compound	symmetry	case	functional	remark	surface energy [J/m²]
(010)-oriented GaAl<sub>2</sub>P<sub>3</sub> surface	Cc, monoclinic	5.8 Å thin film	PBE+D3(BJ)	doubtful: it includes the strain energy of another functional's geometry	1.12
(100)-oriented YSc<sub>4</sub>N<sub>5</sub> surface	C2/m, monoclinic	14.1 Å thin film	PET-OMat-S+D3(BJ) (machine-learned potential)	-	3.33